DFT results

[PW91] tetragonal Pb2ScBiO6 [P4/mmm, no. 123]: theoretical band-gap energy = 0.00 eV
[GGA-PBE] chernovite-(Y) (YAsO4), +1.6% [100] uniaxial strain: lowest Γ-point phonon frequency excluding acoustic modes (imaginary reported as negative) = 102.8 1/cm, average electronic part of the relative permittivity = 3.581, direction-averaged n(0) = 1.892
[PET-MAD-S 1.6+D3(BJ) (machine-learned potential)] rhombohedral Ga3AlPAs3 [R3m, no. 160]: volume per atom = 21.8 A^3/atom
[WC] tetragonal PtNiGeSi [P4mm, no. 99], +4.5% isotropic strain within the (010) plane: theoretical band-gap energy = 0.00 eV
[PBE0+D3(BJ)] Zn2InAl3O8 [Cm], -4.5% biaxial strain in the (010) plane: theoretical band-gap energy = 4.85 eV
[rSCAN] TaSiC2 [P3m1] (remark: doubtful): N(E) within ~0.4 eV of EF = 0.169 states/eV per atom
[GGA-PBEsol] rhombohedral HfSi3C2Ge2 [R3m, no. 160]: volume per atom = 14.8 A^3/atom
[GGA-PBEsol] trigonal YbMn2Sb2 [P-3m1, no. 164], -1% isotropic strain within the (0001) plane: (0001) out-of-plane strain = 0.916 %
[GGA-PBEsol] CdCl2, sheet, +3% uniaxial strain in its plane, at right angles to a shortest lattice vector: E_strain = 2.514 meV per atom, 2D uniaxial stress σ (positive in tension) = 0.785 N/m
[PBE+D3(BJ)] orthorhombic Na2Te3 [Cmce, no. 64]: volume per atom = 30.4 A^3/atom
[DFT-LDA] rhombohedral SbB5N6 [R32, no. 155] (remark: doubtful: it includes the strain energy of another functional's geometry): formation energy = -0.86 eV atom⁻¹
[r2SCAN+D3(BJ)] rhombohedral Bi2S3 [R-3m, no. 166], +1% [11-20] uniaxial strain: theoretical band-gap energy = 0.79 eV [measured: unstrained Bi2S3 (orthorhombic, Pnma): band gap = 1.3 eV]